Calculated properties

Q: What does collision-limit rate theory on r2SCAN-D4//ωB97X-D3(BJ) give for the gas-phase ligand exchange Sc(Me-amd)Cp2 + AlH3 → ScHCp2 + AlH2(Me-amd) (Me-amd: N,N'-dimethylacetamidinate) (remark: not checked against measurements; no saddle was found, and the real rate may be far lower; one step's saddle wasn't found in DFT; the pair may be trapped as a complex)?
A: The log10 of an upper bound on the rate constant in cm³ molecule⁻¹ s⁻¹ (100 °C, high-pressure limit) is -9.4, the log10 of an upper bound on the rate constant in cm³ molecule⁻¹ s⁻¹ (200 °C, high-pressure limit) is -9.4, the log10 of an upper bound on the rate constant in cm³ molecule⁻¹ s⁻¹ (300 °C, high-pressure limit) is -9.3 and the log10 of an upper bound on the rate constant in cm³ molecule⁻¹ s⁻¹ (400 °C, high-pressure limit) is -9.3.

Task: estimate the collision-limit rate theory on PBE0-D3(BJ)//ωB97X-D3(BJ) result for the gas-phase ligand-exchange reaction NbHF4 + BH3 → NbH2F3 + BH2F (remark: not checked against measurements; no saddle was found, and the real rate may be far lower).
Answer: log10 of an upper bound on the rate constant in cm³ molecule⁻¹ s⁻¹ (100 °C, high-pressure limit) -11.7, log10 of an upper bound on the rate constant in cm³ molecule⁻¹ s⁻¹ (200 °C, high-pressure limit) -11.0, log10 of an upper bound on the rate constant in cm³ molecule⁻¹ s⁻¹ (300 °C, high-pressure limit) -10.6 and log10 of an upper bound on the rate constant in cm³ molecule⁻¹ s⁻¹ (400 °C, high-pressure limit) -10.3

Q: What does collision-limit rate theory on r2SCAN-D4//ωB97X-D3(BJ) give for the gas-phase ligand exchange Zr(N(CH3)2)4 + Zn(C2H5)2 → Zr(N(CH3)2)3(C2H5) + Zn(N(CH3)2)(C2H5) (remark: not checked against measurements; no saddle was found, and the real rate may be far lower)?
A: The log10 of an upper bound on the rate constant in cm³ molecule⁻¹ s⁻¹ (100 °C, high-pressure limit) is -18.7, the log10 of an upper bound on the rate constant in cm³ molecule⁻¹ s⁻¹ (200 °C, high-pressure limit) is -16.6, the log10 of an upper bound on the rate constant in cm³ molecule⁻¹ s⁻¹ (300 °C, high-pressure limit) is -15.1 and the log10 of an upper bound on the rate constant in cm³ molecule⁻¹ s⁻¹ (400 °C, high-pressure limit) is -14.1.

Q: What does collision-limit rate theory on PBE0-D3(BJ)//ωB97X-D3(BJ) give for Ta(NH2)F4 + NH3 → Ta(NH2)2F3 + HF (gas-phase protonolysis) (remark: the same calculation in ωB97M-V missed its lab check on rates; no saddle was found, and the real rate may be far lower)?
A: The log10 of an upper bound on the rate constant in cm³ molecule⁻¹ s⁻¹ (100 °C, high-pressure limit) is -19.7, the log10 of an upper bound on the rate constant in cm³ molecule⁻¹ s⁻¹ (200 °C, high-pressure limit) is -17.5, the log10 of an upper bound on the rate constant in cm³ molecule⁻¹ s⁻¹ (300 °C, high-pressure limit) is -16.0 and the log10 of an upper bound on the rate constant in cm³ molecule⁻¹ s⁻¹ (400 °C, high-pressure limit) is -14.9.

Task: estimate the collision-limit rate theory on PW6B95-D3(BJ)//ωB97X-D3(BJ) result for the gas-phase ligand exchange In(C2H5)2Cl + Zn(C2H5)2 → In(C2H5)3 + Zn(C2H5)Cl (remark: not checked against measurements; no saddle was found, and the real rate may be far lower).
Answer: log10 of an upper bound on the rate constant in cm³ molecule⁻¹ s⁻¹ (100 °C, high-pressure limit) -11.5, log10 of an upper bound on the rate constant in cm³ molecule⁻¹ s⁻¹ (200 °C, high-pressure limit) -11.3, log10 of an upper bound on the rate constant in cm³ molecule⁻¹ s⁻¹ (300 °C, high-pressure limit) -11.1 and log10 of an upper bound on the rate constant in cm³ molecule⁻¹ s⁻¹ (400 °C, high-pressure limit) -11.0

Q: What does collision-limit rate theory on PBE0-D3(BJ)//ωB97X-D3(BJ) give for the gas-phase ligand-exchange reaction Ga(C2H5)F2 + Zn(C2H5)2 → Ga(C2H5)2F + Zn(C2H5)F (remark: not checked against measurements; no saddle was found, and the real rate may be far lower; the pair may be trapped as a complex)?
A: The log10 of an upper bound on the rate constant in cm³ molecule⁻¹ s⁻¹ (100 °C, high-pressure limit) is -9.6, the log10 of an upper bound on the rate constant in cm³ molecule⁻¹ s⁻¹ (200 °C, high-pressure limit) is -9.6, the log10 of an upper bound on the rate constant in cm³ molecule⁻¹ s⁻¹ (300 °C, high-pressure limit) is -9.6 and the log10 of an upper bound on the rate constant in cm³ molecule⁻¹ s⁻¹ (400 °C, high-pressure limit) is -9.6.

Q: What does collision-limit rate theory on PBE0-D3(BJ)//ωB97X-D3(BJ) give for the gas-phase ligand-exchange reaction GaH(C2H5)2 + AlH3 → GaH2(C2H5) + AlH2(C2H5) (remark: not checked against measurements; no saddle was found, and the real rate may be far lower)?
A: The log10 of an upper bound on the rate constant in cm³ molecule⁻¹ s⁻¹ (100 °C, high-pressure limit) is -9.3, the log10 of an upper bound on the rate constant in cm³ molecule⁻¹ s⁻¹ (200 °C, high-pressure limit) is -9.3, the log10 of an upper bound on the rate constant in cm³ molecule⁻¹ s⁻¹ (300 °C, high-pressure limit) is -9.3 and the log10 of an upper bound on the rate constant in cm³ molecule⁻¹ s⁻¹ (400 °C, high-pressure limit) is -9.2.

Task: estimate the collision-limit rate theory on CCSD(T)//ωB97X-D3(BJ) result for the gas-phase insertion pathway from HfF4 + GeH2 to Hf(GeH2F)F3 (remark: the same calculation in ωB97M-V missed its lab check on rates; no saddle was found, and the real rate may be far lower; may be far slower at low pressure; the bond is only partly broken in the product).
Answer: log10 of an upper bound on the rate constant in cm³ molecule⁻¹ s⁻¹ (100 °C, high-pressure limit) -9.5, log10 of an upper bound on the rate constant in cm³ molecule⁻¹ s⁻¹ (200 °C, high-pressure limit) -9.5, log10 of an upper bound on the rate constant in cm³ molecule⁻¹ s⁻¹ (300 °C, high-pressure limit) -9.5 and log10 of an upper bound on the rate constant in cm³ molecule⁻¹ s⁻¹ (400 °C, high-pressure limit) -9.5

Task: estimate the collision-limit rate theory on PBE0-D3(BJ)//ωB97X-D3(BJ) result for the gas-phase ligand-exchange reaction ZrH3Cl + BH3 → ZrH4 + BH2Cl (remark: not checked against measurements; no saddle was found, and the real rate may be far lower; the pair may be trapped as a complex).
Answer: log10 of an upper bound on the rate constant in cm³ molecule⁻¹ s⁻¹ (100 °C, high-pressure limit) -26.6, log10 of an upper bound on the rate constant in cm³ molecule⁻¹ s⁻¹ (200 °C, high-pressure limit) -22.9, log10 of an upper bound on the rate constant in cm³ molecule⁻¹ s⁻¹ (300 °C, high-pressure limit) -20.5 and log10 of an upper bound on the rate constant in cm³ molecule⁻¹ s⁻¹ (400 °C, high-pressure limit) -18.8

Task: estimate the collision-limit rate theory on ωB97M-V//ωB97X-D3(BJ) result for the gas-phase protolysis HfH3F + H2 → HfH4 + HF (remark: this method missed its lab check on rates; no saddle was found, and the real rate may be far lower).
Answer: log10 of an upper bound on the rate constant in cm³ molecule⁻¹ s⁻¹ (100 °C, high-pressure limit) -42.7, log10 of an upper bound on the rate constant in cm³ molecule⁻¹ s⁻¹ (200 °C, high-pressure limit) -35.5, log10 of an upper bound on the rate constant in cm³ molecule⁻¹ s⁻¹ (300 °C, high-pressure limit) -30.8 and log10 of an upper bound on the rate constant in cm³ molecule⁻¹ s⁻¹ (400 °C, high-pressure limit) -27.5

Task: estimate the collision-limit rate theory on PBE0-D3(BJ)//ωB97X-D3(BJ) result for HfF4 + H2O2 → Hf(OOH)F3 + HF (gas-phase protonolysis) (remark: the same calculation in ωB97M-V missed its lab check on rates; no saddle was found, and the real rate may be far lower).
Answer: log10 of an upper bound on the rate constant in cm³ molecule⁻¹ s⁻¹ (100 °C, high-pressure limit) -13.8, log10 of an upper bound on the rate constant in cm³ molecule⁻¹ s⁻¹ (200 °C, high-pressure limit) -12.8, log10 of an upper bound on the rate constant in cm³ molecule⁻¹ s⁻¹ (300 °C, high-pressure limit) -12.2 and log10 of an upper bound on the rate constant in cm³ molecule⁻¹ s⁻¹ (400 °C, high-pressure limit) -11.7

Task: estimate the collision-limit rate theory on CCSD(T)//ωB97X-D3(BJ) result for Sn(OH)Cl + H2O → Sn(OH)2 + HCl (gas-phase protonolysis) (remark: the same calculation in ωB97M-V missed its lab check on rates; no saddle was found, and the real rate may be far lower).
Answer: log10 of an upper bound on the rate constant in cm³ molecule⁻¹ s⁻¹ (100 °C, high-pressure limit) -18.4, log10 of an upper bound on the rate constant in cm³ molecule⁻¹ s⁻¹ (200 °C, high-pressure limit) -16.5, log10 of an upper bound on the rate constant in cm³ molecule⁻¹ s⁻¹ (300 °C, high-pressure limit) -15.3 and log10 of an upper bound on the rate constant in cm³ molecule⁻¹ s⁻¹ (400 °C, high-pressure limit) -14.4

Q: What does collision-limit rate theory on PBE0-D3(BJ)//ωB97X-D3(BJ) give for the gas-phase ligand exchange (hfac)Rh(CO)2 + H2O2 → Rh(OOH)(CO)2 + hfacH (Hhfac: hexafluoroacetylacetone (enol), hfac: hexafluoroacetylacetonate) (remark: the same calculation in ωB97M-V missed its lab check on rates; no saddle was found, and the real rate may be far lower; a second search found a slower path, over a saddle)?
A: The log10 of an upper bound on the rate constant in cm³ molecule⁻¹ s⁻¹ (100 °C, high-pressure limit) is -21.5, the log10 of an upper bound on the rate constant in cm³ molecule⁻¹ s⁻¹ (200 °C, high-pressure limit) is -18.5, the log10 of an upper bound on the rate constant in cm³ molecule⁻¹ s⁻¹ (300 °C, high-pressure limit) is -16.5 and the log10 of an upper bound on the rate constant in cm³ molecule⁻¹ s⁻¹ (400 °C, high-pressure limit) is -15.1.

Task: estimate the collision-limit rate theory on CCSD(T)//ωB97X-D3(BJ) result for HfF4 + CH3CH2OH → Hf(CH3CH2O)F3 + HF (gas-phase protonolysis) (remark: the same calculation in ωB97M-V missed its lab check on rates; no saddle was found, and the real rate may be far lower).
Answer: log10 of an upper bound on the rate constant in cm³ molecule⁻¹ s⁻¹ (100 °C, high-pressure limit) -12.4, log10 of an upper bound on the rate constant in cm³ molecule⁻¹ s⁻¹ (200 °C, high-pressure limit) -11.8, log10 of an upper bound on the rate constant in cm³ molecule⁻¹ s⁻¹ (300 °C, high-pressure limit) -11.4 and log10 of an upper bound on the rate constant in cm³ molecule⁻¹ s⁻¹ (400 °C, high-pressure limit) -11.1

Q: What does collision theory for hard spheres 5 Å across give for the gas-phase oxidative addition Rh(C2H4)Cp + H2S → RhH(C2H4)Cp(SH) (remark: not checked against measurements; no saddle was found, and the real rate may be far lower; may be far slower at low pressure)?
A: The log10 of an upper bound on the rate constant in cm³ molecule⁻¹ s⁻¹ (100 °C, high-pressure limit) is -9.4, the log10 of an upper bound on the rate constant in cm³ molecule⁻¹ s⁻¹ (200 °C, high-pressure limit) is -9.3, the log10 of an upper bound on the rate constant in cm³ molecule⁻¹ s⁻¹ (300 °C, high-pressure limit) is -9.3 and the log10 of an upper bound on the rate constant in cm³ molecule⁻¹ s⁻¹ (400 °C, high-pressure limit) is -9.3.

Task: estimate the collision-limit rate theory on PW6B95-D3(BJ)//ωB97X-D3(BJ) result for the gas-phase ligand exchange BH(CH3)2 + BH3 → BH2CH3 + BH2CH3 (remark: not checked against measurements; no saddle was found, and the real rate may be far lower; the pair may be trapped as a complex).
Answer: log10 of an upper bound on the rate constant in cm³ molecule⁻¹ s⁻¹ (100 °C, high-pressure limit) -9.2, log10 of an upper bound on the rate constant in cm³ molecule⁻¹ s⁻¹ (200 °C, high-pressure limit) -9.2, log10 of an upper bound on the rate constant in cm³ molecule⁻¹ s⁻¹ (300 °C, high-pressure limit) -9.1 and log10 of an upper bound on the rate constant in cm³ molecule⁻¹ s⁻¹ (400 °C, high-pressure limit) -9.1

Task: estimate the collision-limit rate theory on PBE0-D3(BJ)//ωB97X-D3(BJ) result for the gas-phase protolysis Sc(acac)3 + CH3OH → Sc(CH3O)(acac)2 + Hacac (Hacac: acetylacetone (enol), acac: acetylacetonate) (remark: the same calculation in ωB97M-V missed its lab check on rates; no saddle was found, and the real rate may be far lower).
Answer: log10 of an upper bound on the rate constant in cm³ molecule⁻¹ s⁻¹ (100 °C, high-pressure limit) -17.2, log10 of an upper bound on the rate constant in cm³ molecule⁻¹ s⁻¹ (200 °C, high-pressure limit) -15.2, log10 of an upper bound on the rate constant in cm³ molecule⁻¹ s⁻¹ (300 °C, high-pressure limit) -13.9 and log10 of an upper bound on the rate constant in cm³ molecule⁻¹ s⁻¹ (400 °C, high-pressure limit) -13.0

Task: estimate the collision-limit rate theory on ωB97M-V//ωB97X-D3(BJ) result for the gas-phase ligand exchange MnCp2 + Al(CH3)3 → Mn(CH3)Cp + Al(CH3)2Cp (remark: not checked against measurements; no saddle was found, and the real rate may be far lower; a ground state's spin is unsure).
Answer: log10 of an upper bound on the rate constant in cm³ molecule⁻¹ s⁻¹ (100 °C, high-pressure limit) -17.7, log10 of an upper bound on the rate constant in cm³ molecule⁻¹ s⁻¹ (200 °C, high-pressure limit) -15.8, log10 of an upper bound on the rate constant in cm³ molecule⁻¹ s⁻¹ (300 °C, high-pressure limit) -14.6 and log10 of an upper bound on the rate constant in cm³ molecule⁻¹ s⁻¹ (400 °C, high-pressure limit) -13.8

Q: What does collision-limit rate theory on ωB97M-V//ωB97X-D3(BJ) give for the protonolysis reaction InCl3 + (CH3)2NNH2 → In(CH3N(CH3)NH)Cl2 + HCl in the gas phase (remark: this method missed its lab check on rates; no saddle was found, and the real rate may be far lower; the pair may be trapped as a complex)?
A: The log10 of an upper bound on the rate constant in cm³ molecule⁻¹ s⁻¹ (100 °C, high-pressure limit) is -21.8, the log10 of an upper bound on the rate constant in cm³ molecule⁻¹ s⁻¹ (200 °C, high-pressure limit) is -19.3, the log10 of an upper bound on the rate constant in cm³ molecule⁻¹ s⁻¹ (300 °C, high-pressure limit) is -17.8 and the log10 of an upper bound on the rate constant in cm³ molecule⁻¹ s⁻¹ (400 °C, high-pressure limit) is -16.6.

Q: What does collision-limit rate theory on PBE0-D3(BJ)//ωB97X-D3(BJ) give for Hf(NH2)F3 + NH3 → Hf(NH2)2F2 + HF (gas-phase protonolysis) (remark: the same calculation in ωB97M-V missed its lab check on rates; no saddle was found, and the real rate may be far lower)?
A: The log10 of an upper bound on the rate constant in cm³ molecule⁻¹ s⁻¹ (100 °C, high-pressure limit) is -24.7, the log10 of an upper bound on the rate constant in cm³ molecule⁻¹ s⁻¹ (200 °C, high-pressure limit) is -21.4, the log10 of an upper bound on the rate constant in cm³ molecule⁻¹ s⁻¹ (300 °C, high-pressure limit) is -19.2 and the log10 of an upper bound on the rate constant in cm³ molecule⁻¹ s⁻¹ (400 °C, high-pressure limit) is -17.7.

Task: estimate the collision theory for hard spheres 5 Å across result for the gas-phase insertion pathway from MoCl5 + SiHCl to Mo(SiHCl2)Cl4 (remark: not checked against measurements; no saddle was found, and the real rate may be far lower; may be far slower at low pressure).
Answer: log10 of an upper bound on the rate constant in cm³ molecule⁻¹ s⁻¹ (100 °C, high-pressure limit) -9.5, log10 of an upper bound on the rate constant in cm³ molecule⁻¹ s⁻¹ (200 °C, high-pressure limit) -9.5, log10 of an upper bound on the rate constant in cm³ molecule⁻¹ s⁻¹ (300 °C, high-pressure limit) -9.4 and log10 of an upper bound on the rate constant in cm³ molecule⁻¹ s⁻¹ (400 °C, high-pressure limit) -9.4

Q: What does collision-limit rate theory on ωB97M-V//ωB97X-D3(BJ) give for the gas-phase ligand-exchange reaction HfH2F2 + AlH3 → HfH3F + AlH2F (remark: not checked against measurements; no saddle was found, and the real rate may be far lower; the pair may be trapped as a complex)?
A: The log10 of an upper bound on the rate constant in cm³ molecule⁻¹ s⁻¹ (100 °C, high-pressure limit) is -16.6, the log10 of an upper bound on the rate constant in cm³ molecule⁻¹ s⁻¹ (200 °C, high-pressure limit) is -14.9, the log10 of an upper bound on the rate constant in cm³ molecule⁻¹ s⁻¹ (300 °C, high-pressure limit) is -13.9 and the log10 of an upper bound on the rate constant in cm³ molecule⁻¹ s⁻¹ (400 °C, high-pressure limit) is -13.1.